Computed values

bare Cu(100) versus amorphous Si3N4 with 4.3 NH2 and 4.3 NH per nm², initial uptake of MoF6 with no inhibitor, precursor at 10 Pa; transition-state theory on optB88-vdW//r2SCAN+rVV10 (no better than guessing on published processes) (remark: r2SCAN+rVV10 missed its lab check on sticking probabilities; first steps on ideal surfaces, not a film's selectivity; one patch of a glass that a learned potential made; the limits are for a further step that takes 1 s or no time; the slab has a lower form; this approach missed its lab check on selectivity; uptake on Cu(100) may be too high); lower limit of log10 of the uptake rate on Cu(100) over that on Si3N4 (250 °C) -9.8; lower limit of log10 of the uptake rate on Cu(100) over that on Si3N4 (400 °C) -9.5; lower limit of log10 of the uptake rate on Cu(100) over that on Si3N4 (550 °C) -10.5; upper limit of log10 of the uptake rate on Cu(100) over that on Si3N4 (250 °C) 0.5; upper limit of log10 of the uptake rate on Cu(100) over that on Si3N4 (400 °C) -0.6; upper limit of log10 of the uptake rate on Cu(100) over that on Si3N4 (550 °C) -0.2